DFT results

[CCSD(T)-corrected RPA+rSE//r²SCAN+rVV10] EtOH adsorbed on α-cristobalite SiO2(101) with 2.4 OSiMe3 and 2.4 OH per nm², adsorbed as the whole molecule, 0.61 per square nanometre (remark: not checked against measurements; one of several forms of this termination): E_ads (negative for stable adsorption) = -0.73 eV
[optB88-vdW//rev-vdW-DF2] Ru(cymene)(chd) adsorbed on Ru(10-11), chd: 1,3-cyclohexadiene, cymene: p-cymene (remark: the same calculation in rev-vdW-DF2 missed its lab check): adsorption energy (negative values indicate binding) = -1.94 eV, formation energy referenced to solid Ru and gas-phase CH4 and H2 = 13.89 eV
[RPBE-D3//r²SCAN+rVV10] BuSH adsorbed on Si0.5Ge0.5(100)-(2×1), with one H on each dimer atom, adsorbed as the whole molecule, 0.82 per square nanometre (remark: not checked against measurements; one random arrangement of the alloy): E_ads (negative for stable adsorption) = -0.40 eV
[ωB97M-V//r²SCAN+rVV10] aniline adsorbed on bare GaN(10-10), adsorbed as the whole molecule, 1.01 per square nanometre (remark: not checked against measurements): E_ads (negative for stable adsorption) = -2.13 eV
[RPBE-D3//r²SCAN+rVV10] O2 adsorbed on fluorinated monoclinic HfO2(001), with 7.6 bridging F per nm², coverage 0.95 per nm², intact (remark: not checked against measurements; one of several forms of this termination; the surface is metastable, as it has a lower form): E_ads (negative for stable adsorption) = -0.07 eV
[rev-vdW-DF2] H adatom on a bare Cu(111) slab, θ = 1.14 nm⁻² (remark: the same calculation in r2SCAN+rVV10 missed its lab check): E_ads (negative for stable adsorption) = -2.63 eV, E(adsorbate/surface) − E(surface) − ½E(H2) = -0.20 eV
[r²SCAN+rVV10//rev-vdW-DF2] MoOI2* on O-precovered Mo(110), 10.7 O nm⁻², 1.12 nm² of surface per periodic cell (remark: the same calculation in rev-vdW-DF2 missed its lab check on clean surfaces; the layer rearranges into a higher form than its reference, and a lower one may exist; an adsorbed state may be short-lived; the layer has a lower arrangement that the search missed): adsorption energy (negative values indicate binding) = -4.08 eV, adsorption energy relative to that on the clean surface (positive = destabilized) = 2.45 eV
[r²SCAN+rVV10] CF2 adsorbed on bare CoSi2(111), ending in a Si-Co-Si trilayer, coverage 0.91 per nm², intact (remark: not checked against measurements; at best metastable, as a reacted form is lower in r2SCAN+rVV10): E_ads (negative for stable adsorption) = -2.52 eV
[r²SCAN+rVV10] H2O on AlN(10-10) where each outermost Al holds one NH2 and each outermost N holds one H, adsorbed as the whole molecule, 1.08 per square nanometre (remark: not checked against measurements): E_ads (negative for stable adsorption) = -0.58 eV
[r²SCAN+rVV10] fluorine atom adsorbed on the clean (110) facet of NiAl, θ = 1.08 nm⁻² (remark: this method missed its lab check): E_ads (negative for stable adsorption) = -4.66 eV, E(adsorbate/surface) − E(surface) − ½E(F2) = -3.79 eV
[HSE06-D3//r²SCAN+rVV10] HCl adsorbed on Ge(111), with one H on each top Ge atom, coverage 0.80 per nm², intact (remark: not checked against measurements): E_ads (negative for stable adsorption) = -0.18 eV
[RPBE-D3//r²SCAN+rVV10] SiMe3(NEt2) adsorbed on amorphous Al2O3 with 7.2 OH per nm², adsorbed as the whole molecule, 0.90 per square nanometre (remark: not checked against measurements; one small patch, and a learned potential made the glass; the surface is metastable, as it has a lower form): E_ads (negative for stable adsorption) = -1.13 eV
[RPBE//rev-vdW-DF2] BF3 adsorbed on Rh(211) (remark: the same calculation in rev-vdW-DF2 missed its lab check): adsorption energy (negative values indicate binding) = 0.11 eV, formation energy w.r.t. HF(g) + BH3(g) + H2(g) = -3.69 eV
[optB88-vdW//rev-vdW-DF2] molecularly adsorbed H(acac) on Pt(111), Hacac: acetylacetone (enol) (remark: the same calculation in rev-vdW-DF2 missed its lab check): adsorption energy (negative values indicate binding) = -1.22 eV, formation energy w.r.t. CH4(g) + H2O(g) + H2(g) = 4.01 eV
[RPBE-D3//r²SCAN+rVV10] adsorbed (CH3)3Ga on a bare InP(110) surface, adsorbed as the whole molecule, 0.68 per square nanometre (remark: the same calculation in r2SCAN+rVV10 missed its lab check; at best metastable, as a reacted form is lower in r2SCAN+rVV10): E_ads (negative for stable adsorption) = -0.90 eV
[rev-vdW-DF2//r²SCAN+rVV10] atomic N adsorbed on chlorinated rutile TiO2(110), with 2.6 terminal Cl and 2.6 bridging Cl per nm², θ = 0.87 nm⁻² (remark: not checked against measurements; depends on the slab's thickness; at best metastable, as a reacted form is lower in r2SCAN+rVV10; a bond of the surface opens): E_ads (negative for stable adsorption) = -1.86 eV, E(adsorbate/surface) − E(surface) − ½E(N2) = 3.30 eV
[r²SCAN+rVV10//rev-vdW-DF2] AlH2(CH2CHCH2) on Al/Rh-terminated RhAl(110) (remark: the same calculation in rev-vdW-DF2 missed its lab check): adsorption energy (negative values indicate binding) = -3.65 eV, formation energy referenced to solid Al and gas-phase CH4 and H2 = 0.85 eV
[optB88-vdW//rev-vdW-DF2] CH2CH2CH2CH2CHCH ring adsorbed on W(110) (remark: the same calculation in rev-vdW-DF2 missed its lab check): adsorption energy (negative values indicate binding) = -1.68 eV, ΔE_form (ref. CH4(g) and H2(g)) = 3.53 eV
[rev-vdW-DF2] Ir(EtCp)(chd) adsorbed on Ir(111), chd: 1,3-cyclohexadiene (remark: this method missed its lab check): adsorption energy (negative values indicate binding) = -1.29 eV, formation energy referenced to solid Ir and gas-phase CH4 and H2 = 12.90 eV
[HSE06-D3//r²SCAN+rVV10] Si2H6/wurtzite ZnO(10-10) adsorption system, fluorinated surface with 11.9 fluorine atoms/nm², adsorbed as the whole molecule, 0.75 per square nanometre (remark: not checked against measurements; the surface is metastable, as it has a lower form; at best metastable, as a reacted form is lower in r2SCAN+rVV10): E_ads (negative for stable adsorption) = -0.53 eV
[rev-vdW-DF2] surface-bound SiBr3N(CH3)2 on silicon-terminated TaSi2(10-12) (remark: this method missed its lab check): adsorption energy (negative values indicate binding) = -0.80 eV, formation energy with respect to gaseous CH4, NH3, SiH4, HBr and H2 = -1.75 eV
[rev-vdW-DF2//r²SCAN+rVV10] ZrCl4 on an amorphous Si2N2O substrate functionalized with NH2 (1.7/nm²), OH (3.4/nm²) and NH (3.4/nm²), adsorbed as the whole molecule, 0.85 per square nanometre (remark: not checked against measurements; one small patch, and a learned potential made the glass; the surface is metastable, as it has a lower form): E_ads (negative for stable adsorption) = -1.48 eV
[HSE06-D3//r²SCAN+rVV10] Ga(NMe2)3 adsorbed on bare bixbyite In2O3(111), adsorbed as the whole molecule, 0.56 per square nanometre (remark: not checked against measurements; the gap nearly closes, so it's sensitive to the cell and method; counts from the monomer, though the vapour can be largely dimers): E_ads (negative for stable adsorption) = -3.63 eV
[r²SCAN+rVV10 in VASP] atomic F adsorbed on Si(111), with one F on each top Si atom, θ = 0.87 nm⁻² (remark: not checked against measurements; an idealized termination; a bond of the surface opens): E_ads (negative for stable adsorption) = -3.51 eV, E(adsorbate/surface) − E(surface) − ½E(F2) = -2.66 eV
[RPBE//rev-vdW-DF2] AlHI2 on Al/Ir-terminated IrAl(110) (remark: the same calculation in rev-vdW-DF2 missed its lab check; a bond is so stretched that an adsorbate may be little more than its pieces; some starts fell apart, so it may be short-lived): adsorption energy (negative values indicate binding) = -2.39 eV, formation energy referenced to solid Al and gas-phase HI and H2 = -3.84 eV
[vdW-DF2] AlMe2Cl adsorbate on pristine ZrN(100), adsorbed as the whole molecule, 0.73 per square nanometre (remark: the same calculation in r2SCAN+rVV10 missed its lab check; counts from the monomer, though the vapour can be largely dimers): E_ads (negative for stable adsorption) = -2.02 eV
[optB88-vdW//rev-vdW-DF2] adsorbed HF on the Ni-terminated (100) surface of δ-Ni2Si (axis convention b < a < c) (remark: the same calculation in rev-vdW-DF2 missed its lab check): adsorption energy (negative values indicate binding) = -0.30 eV
[ωB97M-V//r²SCAN+rVV10] SiHMe3 adsorbed on a free monolayer of WSe2, adsorbed as the whole molecule, 0.66 per square nanometre (remark: not checked against measurements): E_ads (negative for stable adsorption) = -0.42 eV
[r²SCAN+rVV10] hydroxylated β-Ga2O3(010) (5.8 terminal + 5.8 bridging OH per nm²) with adsorbed O2, adsorbed as the whole molecule, 0.73 per square nanometre (remark: not checked against measurements): E_ads (negative for stable adsorption) = -0.22 eV
[r²SCAN+rVV10//rev-vdW-DF2] CH3CH(CH3)NH2 on the Al-terminated (001) surface of θ-phase CuAl2 (remark: the same calculation in rev-vdW-DF2 missed its lab check): adsorption energy (negative values indicate binding) = -1.26 eV, formation energy w.r.t. CH4(g) + NH3(g) + H2(g) = 1.08 eV
[RPBE-D3//r²SCAN+rVV10] Si(nPr)Cl3 adsorbed on bare Cu2O(111), adsorbed as the whole molecule, 0.81 per square nanometre (remark: not checked against measurements; at best metastable, as a reacted form is lower in r2SCAN+rVV10): E_ads (negative for stable adsorption) = -1.15 eV
[optB88-vdW//rev-vdW-DF2] CH4 on Al/Co-terminated CoAl(110) (remark: the same calculation in rev-vdW-DF2 missed its lab check): adsorption energy (negative values indicate binding) = -0.15 eV